Calculated properties

1. amorphous indium-zinc oxide (1:2 In:Zn), Zn atom (bonded to 4 O; 3.99 Å from the defect) at interstitial H (charge -1; as H on metal; nearest metals Zn at 1.6 Å, In at 1.8 Å, Zn at 2.3 Å, Zn at 3.3 Å and In at 3.4 Å): LAK on r2SCAN geometries (remark: such values missed their lab check; a learned potential made the glass; usually not the lowest form at this charge) quadrupole coupling C_Q of ⁶⁷Zn 22.3 MHz
2. amorphous phase of GeS₂, reaction S-S + H2O → S-OH + H-S of one molecule with one S-S bond, at one 2.05 Å bond picked for a low product, with the attacked S bonded to 2 S, and the leaving S to 1 S and 1 Ge at an angle of 98° to the bond, in the product: r2SCAN+rVV10 (remark: a learned potential made the glass) distance from the attacked S to the leaving S 3.36 Å, distance from the attacked S to the molecule's O 1.65 Å, distance from the molecule's O to the transferred H 5.40 Å, distance from the leaving S to the transferred H 1.35 Å
3. a shorted capacitor of polar (Pca21) Hf0.5Zr0.5O2 (001) between Mo(110) electrodes, 8 cation planes thick, ordered alloy, bcc Mo strained to fit the film, abrupt single-domain model, polarization counted from cubic fluorite, with Pt in place of the metal of the electrode's first plane at its top interface, at the bottom electrode: PBEsol with a finer k-mesh on r2SCAN+rVV10 geometries (remark: the same calculation in r2SCAN+rVV10 missed its lab check; an electrode reconstructed; includes any change in the interface's bonding) change in the electron barrier on polarization switching (pointing away from the electrode minus toward it) 0.30 eV
4. H_i in low-density a-InGaZnO₄ (ρ = 5.24 g/cm³), S8 (168-atom structural model): HISS + transition-state theory with r2SCAN prefactors (remark: a learned potential made the glass; the activation energy is too high, to judge by measurements) log10 of the defect's diffusivity in cm²/s (charge +1, at 100 °C) -22.4, log10 of the defect's diffusivity in cm²/s (charge +1, at 200 °C) -17.9, log10 of the defect's diffusivity in cm²/s (charge +1, at 300 °C) -15.0, log10 of the defect's diffusivity in cm²/s (charge +1, at 400 °C) -13.0
5. amorphous HfO₂ with a surface OH concentration of 6.7 per nm², reaction O-H* + O-HfCl3* → (O)2HfCl2* + HCl (later ligand exchange; following O-H* + HfCl4 → O-HfCl3* + HCl; the grafted Hf is bonded to one O and one OH of the surface), lateral cell area of 1.19 nm²: r2SCAN+rVV10 (remark: may be largely strain; one patch of a glass that a learned potential made) zero-point correction to the reaction energy (to the separated products) -0.13 eV
6. galena (lead sulfide) in Fm-3m, cubic, H in an interstitial position: r2SCAN+rVV10 with HSE06 band edges (remark: spin-orbit coupling matters here, and is left out; this method missed its lab check) transition level above valence band (+1/-1) 0.67 eV, transition level below conduction band (+1/-1) 0.13 eV
7. amorphous In-Ga-Zn oxide (In:Ga:Zn = 3:1:1), O atom (bonded to 3 In and 1 Zn; 3.89 Å from the defect) at interstitial H (charge -1; as H on metal; nearest metals Zn at 1.7 Å, In at 1.8 Å, Zn at 2.8 Å, Ga at 3.1 Å and In at 3.2 Å): r2SCAN meta-GGA (remark: such values missed their lab check; a learned potential made the glass; usually not the lowest form at this charge) quadrupole coupling C_Q of ¹⁷O -2.33 MHz, field-gradient asymmetry η 0.18
8. SiF2 adsorbed on Si-terminated HfSi(210) (axes b < c < a): rev-vdW-DF2 zero-point energy change on adsorption 0.04 eV, net Bader charge on the adsorbate -0.50 e, work function change on adsorption (one adsorbate per 1.07 nm²) 0.35 eV, highest harmonic wavenumber of the adsorbate 831 cm-1
9. amorphous In-Ga-Zn-O (In:Ga:Zn = 2:1:1), O atom (neighbours Ga at 1.82 Å (which has 4 O), Zn at 2.08 Å (4 O), Zn at 2.09 Å (4 O), In at 2.26 Å (4 O); 2.1 Å from the defect) at an O vacancy (charge 0; the missing O was bonded to 1 In and 2 Ga; nearest metals In at 1.6 Å, Ga at 1.7 Å, Ga at 2.2 Å, Zn at 3.4 Å and Zn at 3.5 Å), 1 eV broadening, energies calibrated against the measured ZnO peak: r2SCAN with a full core hole (remark: not checked against measurements; a learned potential made the glass) peak cross-section of the O K-edge absorption (1st of 4 peaks) 1.17 Mb, peak cross-section of the O K-edge absorption (2nd of 4 peaks) 0.77 Mb, peak cross-section of the O K-edge absorption (3rd of 4 peaks) 0.47 Mb, peak cross-section of the O K-edge absorption (4th of 4 peaks) 0.50 Mb
10. germanium-doped InAlP₂ (P-4m2) containing 6.8×10²⁰ cm⁻³ of substitutional Ge_Al (6.25% of that sublattice), chemically ordered alloy, periodic neutral impurities, r2SCAN lattice of the undoped host, spin-orbit coupling neglected: LAK on r2SCAN geometries (remark: not checked against measurements) share of the conduction band edge on Ge 3.0 %, spin splitting of the conduction band edge (minority minus majority) 0.015 eV
11. sapphire (alumina), Tc at the Al position, charge +3, spin 1/2, about C1 symmetry, nucleus: Al with 6 O at 1.81 to 2.08 Å, 3.61 Å from the atom with the most spin: PBEsol on HSE06 geometries quadrupole coupling eQVzz/h of ²⁷Al 4.42 MHz, net spin on the atom (in its Voronoi cell) 0.006 electrons
12. adsorbate-free Rh(111), Si atom (bonded to H and 3 Cl) of intact adsorbed SiHCl3, adsorption density 1.01 nm⁻²: PBEsol ΔSCF on r2SCAN+rVV10 geometries (remark: not checked against measurements; at best metastable, as a reacted form is lower) core-level Si 2p3/2 binding-energy shift (relative to Si bonded to H and 3 Cl in gaseous SiHCl3, after adding the adsorbate-free surface's work function) -1.34 eV